First-principles data

| crystal | case | functional | remark | highest zone-center phonon [cm⁻¹] |
|---|---|---|---|---|
| rhombohedral aluminum fluoride | under +0.75% shear between [11̄00] and [112̄0] | PBEsol | without LO-TO splitting | 694 |